We ran PBEsol on trigonal SnSi6C (space group P3m1) (remark: doubtful) and found that its DOS within ~0.4 eV of EF is 0.168 states/eV per atom.

When the (001) surface of HfPd8Al2 (space group Immm) (12.2 Å film) is calculated with r2SCAN+SOC (remark: doubtful: it includes the strain energy of another functional's geometry), the specific surface energy is 1.60 J/m^2.

We ran MACE-MPA-0+D3(BJ) (machine-learned potential) on a (110) slab of tetragonal Ga2GeS (space group I-42d) (4.0 Å thick film) and found that its specific surface energy is 0.65 J/m^2.

When Va_Ca⁰ (site 2 of 3) in tetragonal SrCa6Mg2 (space group P4/mmm) (36-atom supercell, referenced to the pure elements) is calculated with SevenNet-0 (machine-learned potential), the E_f is 0.50 eV.

We ran r2SCAN on Va_Pt⁰ in tetragonal CoPtNi2 (space group P4/mmm) (32-atom supercell) and found that its DOS within ~0.4 eV of EF is 0.963 states/eV per atom, its spin polarization near EF is -72.04 %, its net spin magnetic moment per cell is 32.36 μB and its max. atomic spin moment ms is 2.180 μB.

We ran PBEsol on a (100) slab of tetragonal MnPdP (space group P4/nmm) (5.4 Å thick film) and found that its specific surface energy is 1.78 J/m^2.

When Cu substituting for Hg in HgCN2 (space group P21/c) (1 in 8) is calculated with HSE06, the calculated highest occupied to lowest unoccupied eigenvalue gap is 2.071 eV, the net spin magnetic moment per cell is 1 μB and the max. atomic spin moment ms is 0.690 μB.

We ran HSE06 on Si substituting for N (next to 2 Ga and 2 In) in In2Ga2AlN5 (space group Cm) (1 in 25) and found that its calculated largest energy gap near the Fermi level is 0.999 eV, its calculated highest occupied to lowest unoccupied eigenvalue gap is 0.999 eV, its net spin magnetic moment per cell is 1 μB and its max. atomic spin moment ms is 0.214 μB.

When Va_Sr⁰ in cubic Sr2AuSb (space group Fm-3m) (32-atom supercell, referenced to the pure elements) is calculated with SevenNet-l3i5 (machine-learned potential), the E_f is 2.27 eV.

We ran HSE06 on a thin (001)-oriented layer of Zr4NbC4 (around 9 Å in thickness, indices relative to the ordered structure's axes, outermost C exchanged for Si) and found that its calculated band gap is 0.00 eV.

When trigonal CaFeTeO6 (space group P312) is calculated with PBEsol, the max. atomic spin moment ms is 1.629 μB.

When a (11-20) slab of rhombohedral ordered Rb2S0.5Se0.5 (space group R-3m) (11.0 Å thick film) is calculated with HSE06, the IP is 3.76 eV.